Simulation summary

Calculations on epsilon-NTi$_{2}$ (under biaxial strain of -2% in the (110) plane) with PBEsol (remark: without LO-TO splitting) yield a top zone-centre optical mode of 710 cm⁻¹.
Calculations on GeLi$_{2}$Se$_{3}$ (Imm2) with HSE06 (remark: without LO-TO splitting) yield a top zone-centre optical mode of 360 cm⁻¹.
Calculations on Al$_{2}$GaGe$_{2}$RuSc$_{3}$ (Amm2) with PBEsol (remark: without LO-TO splitting) yield a top zone-centre optical mode of 375 cm⁻¹.
Calculations on ordered LiCl$_{0.5}$Br$_{0.5}$ (P$\bar{4}$m2) with r2SCAN (remark: without LO-TO splitting) yield a top zone-centre optical mode of 383 cm⁻¹.
Calculations on F$_{3}$Li$_{3}$MoO$_{3}$ (R3) (3 GPa) with r2SCAN (remark: without LO-TO splitting) yield a top zone-centre optical mode of 948 cm⁻¹.
Calculations on Al$_{4}$LaRhSi$_{2}$ (P4/mmm) with PET-OMAD-S (machine-learned potential) (remark: without LO-TO splitting) yield a top zone-centre optical mode of 455 cm⁻¹.
Calculations on NbPtRu$_{2}$ (P4/mmm) (+1.12% shear, axes [100] and [001]) with r2SCAN (remark: without LO-TO splitting) yield a top zone-centre optical mode of 208 cm⁻¹.
Calculations on HfIr2Ga (I4/mmm) (-0.8% biaxial strain in the (001) plane) with r2SCAN (remark: without LO-TO splitting) yield a top zone-centre optical mode of 202 cm⁻¹.